First-principles data

[GGA-PBEsol] Cu3Au-type PtCu3, neutral O interstitial defect, 32-atom cell: density of states within about 0.4 eV of the Fermi energy = 0.383 states/eV per atom